Formula, Symmetry, System, Functional, Remark, Result
H12CuPbN2O6, P-1, -, PBEsol+D3, doubtful: it includes the strain energy of another functional's geometry, enthalpy of formation -0.82 eV atom⁻¹
trigonal InMgBiH6, P3m1, -, r2SCAN, -, orientationally averaged effective hole mass (harmonic average) 0.916 m0
orthorhombic Pb2SrTi3O9, Cmmm, at 4 GPa, r2SCAN, -, lattice constant a 5.522 Å; b 16.57 Å; cell length c 3.905 Å; D_calc 7.340 g/cc; mean distance to the closest neighbouring atom 2.111 Å; mean Pb-site bond distance (CN = 12) 2.769 Å
tetragonal GeSi7, P-4m2, -3% biaxial strain in the (001) plane, PET-MAD-S 1.6 (machine-learned potential), -, ΔE vs. the undeformed cell 17.96 meV/atom; mean in-plane stress (negative in compression) -4.860 GPa